DFT results

alpha-silicon nitride, carbon at the nitrogen position (site 4 of 4), on 1 of 16 sublattice sites by PBE0@PBE => calculated gap between the highest occupied and lowest unoccupied levels 3.288 eV, net spin magnetization integrated over the cell 1 Bohr magnetons, largest on-site spin moment 0.231 Bohr magnetons
AlIn4Sb5 (Cm, No. 8) by LDA => calculated gap between the highest occupied and lowest unoccupied levels 0.000 eV
Ge2Si3 (Cm, No. 8), neutral vacant germanium site (next to 4 Ge), supercell size: 30 atoms by GGA-PBE => calculated gap between the highest occupied and lowest unoccupied levels 0.000 eV
Sn4Ge7Si (P3m1, No. 156), neutral vacant tin site (site 2 of 4), supercell size: 36 atoms by rev-vdW-DF2 => calculated gap between the highest occupied and lowest unoccupied levels 0.000 eV
Ge2Si (P3m1, No. 156), indium at the germanium position (site 6 of 8), x_In = 12.5% by GGA-PBE => calculated gap between the highest occupied and lowest unoccupied levels 0.000 eV
HfSiC2 (R3m, No. 160), yttrium at the hafnium position, biaxially strained by +2.25% in the ordered crystal's own (0001) plane, 1 out of 7 by HSE06 => calculated gap between the highest occupied and lowest unoccupied levels 1.085 eV, largest on-site spin moment 0.383 Bohr magnetons
Pb3Se2Te (C2/m, No. 12), arsenic at the selenium position (site 2 of 2), x_As = 25% by WC => calculated gap between the highest occupied and lowest unoccupied levels 0.000 eV
GaTlPAs (Pmm2, No. 25) by GGA-PBE => calculated gap between the highest occupied and lowest unoccupied levels 0.000 eV